Simulation summary

Compound	Space group	Functional	Energy of formation [eV/atom]
Ca6N3HCl2	P-3m1	r²SCAN+rVV10	-1.59